Calculated properties

formula  symmetry  case  theory  remark  total energy with respect to the P-3m1 configuration with 12% unlike-atom pairs [meV per atom]
In2PAs  P-3m1  P-3m1 order with 25% unlike pairs  HSE06 hybrid DFT  doubtful: it includes the strain energy of another functional's geometry  -0.159
TiNbC  P3m1  P3m1 order with 25% unlike pairs  r²SCAN+rVV10  doubtful: it includes the strain energy of another functional's geometry  9.540